According to EAM (force field), L10 FeNi [P4/mmm] (+2% biaxial strain in the (001) plane, other dimensions held) has an energy relative to the unstrained cell of 15.98 meV/atom and a mean in-plane stress, positive in tension of 11.48 GPa.
According to GFN1-xTB (tight binding), In4AlGa3P6As2 [Pm] (-2.4% biaxial strain parallel to (001)) has an energy relative to the unstrained cell of 10.93 meV/atom and a mean in-plane stress, positive in tension of -3.098 GPa.
At the DFT (PBEsol) level, ScGa2AlO6 (scandium gallium aluminum oxide) [R3] (-3% biaxial strain parallel to (0001)) shows an energy relative to the unstrained cell of 27.14 meV/atom and a mean in-plane stress, positive in tension of -14.84 GPa.
According to DFT (LDA), α-tin(II) diphosphate (-1.5% equibiaxial strain in (001), other strain components zero) has an energy relative to the unstrained cell of 2.239 meV/atom and a mean in-plane stress, positive in tension of -1.768 GPa.
At the DFT (r2SCAN) level, hcp elemental silver (-3.6% equibiaxial strain in (0001), other strain components zero) (remark: doubtful) shows an energy relative to the unstrained cell of 39.61 meV/atom.
According to PET-OMat-S (machine-learned potential), Al2RuFeO6 (aluminum ruthenium iron oxide) [R3] (+2.25% equibiaxial strain in (0001), other strain components zero) has an energy relative to the unstrained cell of 14.00 meV/atom and a mean in-plane stress, positive in tension of 9.729 GPa.
At the DFT (PBEsol) level, intermetallic NiCu5 [C2/m] (-2.25% biaxial strain parallel to (001)) (remark: doubtful) shows an energy relative to the unstrained cell of 13.76 meV/atom.
At the DFT (r2SCAN) level, Cd2Hg2SeTe3 [R3m] (-0.75% biaxial strain parallel to (0001)) shows an energy relative to the unstrained cell of 0.871 meV/atom and a mean in-plane stress, positive in tension of -0.555 GPa.
At the MACE-MPA-0+D3(BJ) (machine-learned potential) level, BaO6BrCl [Cc] (+2.4% biaxial strain in the (010) plane) shows an energy relative to the unstrained cell of 3.227 meV/atom and a mean in-plane stress, positive in tension of 1.208 GPa.
At the DFT (LDA) level, a 2D form of Ga4Te2SeS (biaxial strain ε_∥ = -2.4%) shows an energy relative to the unstrained cell of 11.65 meV/atom and a mean in-plane stress, positive in tension of -2.451 N/m.
At the GFN1-xTB (tight binding) level, In6P5Sb [Cm] (under uniaxial strain of +1% in the [100] direction) shows an energy relative to the unstrained cell of 0.390 meV/atom and a uniaxial stress, positive in tension of 0.456 GPa.
At the r²SCAN+D3(BJ) level, niobium tetrabromide (NbBr4) [C2/m] (+4.5% biaxial strain parallel to (100)) shows an energy relative to the unstrained cell of 14.33 meV/atom and a mean in-plane stress, positive in tension of 1.697 GPa.
According to DFT (PBE), Ag2ZnO2 (silver zinc oxide) [P2_1/c] (+2% equibiaxial strain in (100), other strain components zero) has an energy relative to the unstrained cell of 6.396 meV/atom and a mean in-plane stress, positive in tension of 3.491 GPa.
At the DFT (LDA) level, Cs2PbCdBr6 (cesium lead cadmium bromide) [Pmm2] (under uniaxial strain of -1.2% in the [010] direction) shows an energy relative to the unstrained cell of 0.360 meV/atom and a uniaxial stress, positive in tension of -0.251 GPa.
According to Stillinger-Weber (force field), Cd2Zn3S3Te2 [R3m] (+0.5% biaxial strain parallel to (11-20)) has an energy relative to the unstrained cell of 0.512 meV/atom and a mean in-plane stress, positive in tension of 0.647 GPa.
At the PET-OMat-S (machine-learned potential) level, Zn2SeS [P3m1] (under uniaxial strain of +2% in the [11-20] direction) shows an energy relative to the unstrained cell of 2.149 meV/atom and a uniaxial stress, positive in tension of 1.540 GPa.
At the DFT (PBE) level, intermetallic TiTaAl2 [P3m1] (-1.2% biaxial strain parallel to (0001)) shows an energy relative to the unstrained cell of 4.438 meV/atom and a mean in-plane stress, positive in tension of -3.172 GPa.
According to MACE-MPA-0 (machine-learned potential), Mo7CrN8 [Pmm2] (+2.4% biaxial strain in the (001) plane) has an energy relative to the unstrained cell of 25.88 meV/atom and a mean in-plane stress, positive in tension of 17.03 GPa.
According to PET-MAD-S 1.6+D3(BJ) (machine-learned potential), 21R-SiC [R3m] (+4.5% uniaxial strain along [0001]) has an energy relative to the unstrained cell of 30.52 meV/atom and a uniaxial stress, positive in tension of 20.97 GPa.
According to rVV10, PdSeS [P2_1/c] (under uniaxial strain of +1% in the [001] direction) has an energy relative to the unstrained cell of 0.140 meV/atom and a uniaxial stress, positive in tension of 0.164 GPa.
At the DFT (r2SCAN) level, a sheet of In3Se2S (+1% biaxial strain in its plane) shows an energy relative to the unstrained cell of 1.544 meV/atom and a mean in-plane stress, positive in tension of 0.746 N/m.
At the EAM (force field) level, FeCoNi2 [R-3m] (-1.5% biaxial strain in the (0001) plane, other dimensions held) shows an energy relative to the unstrained cell of 6.603 meV/atom and a mean in-plane stress, positive in tension of -6.633 GPa.
According to PET-MAD-S 1.6 (machine-learned potential), CsRbPb2Sn2O7 [P3] (under uniaxial strain of +2% in the [1-100] direction) has an energy relative to the unstrained cell of 1.151 meV/atom and a uniaxial stress, positive in tension of 1.079 GPa.
According to SevenNet-l3i5 (machine-learned potential), RuSTe [Cm] (+2% biaxial strain parallel to (001)) has an energy relative to the unstrained cell of 5.393 meV/atom and a mean in-plane stress, positive in tension of 2.145 GPa.
At the rigid-ion Morse (force field) level, Zn2SnGeO6 [R3] (+2% equibiaxial strain in (0001), other strain components zero) shows an energy relative to the unstrained cell of 11.38 meV/atom and a mean in-plane stress, positive in tension of 8.321 GPa.
At the Vashishta (force field) level, zinc blende indium(III) phosphide [F-43m] (under uniaxial strain of +2% in the [111] direction) shows an energy relative to the unstrained cell of 3.015 meV/atom and a uniaxial stress, positive in tension of 1.936 GPa.
According to DFT (r2SCAN), ThPt2Ge2 (thorium platinum germanide) [P4/nmm] (+2% biaxial strain parallel to (001)) (remark: doubtful) has an energy relative to the unstrained cell of 7.680 meV/atom.
According to CHGNet 0.3.0 (machine-learned potential), Hf5NbC3N3 [P3m1] (+1% biaxial strain parallel to (0001)) has an energy relative to the unstrained cell of 2.666 meV/atom and a mean in-plane stress, positive in tension of 3.531 GPa.
At the MACE-MPA-0 (machine-learned potential) level, BaSrHfZrO6 [Pmmm] ([001]–[010] shear strain: +1.5%) (remark: doubtful: the cells may differ in a second way, such as a distortion that only some of them made, so their differences needn't come from the stated change) shows an energy relative to the unstrained cell of -2.129 meV/atom and a shear stress of 0.891 GPa.
At the PBE+D3(BJ) level, InGa3TeSe3 [P3m1] ([1-100]–[11-20] shear strain: +2.4%) shows an energy relative to the unstrained cell of 1.352 meV/atom and a shear stress of 0.673 GPa.
According to PET-MAD-S 1.6+D3(BJ) (machine-learned potential), Bi2Sb2Se3Te3 [Cm] (+1.5% biaxial strain in the (001) plane) has an energy relative to the unstrained cell of 1.901 meV/atom and a mean in-plane stress, positive in tension of 0.646 GPa.
According to GFN1-xTB (tight binding), rutile titania (under uniaxial strain of +2% in the [100] direction) has an energy relative to the unstrained cell of 1.591 meV/atom and a uniaxial stress, positive in tension of 2.784 GPa.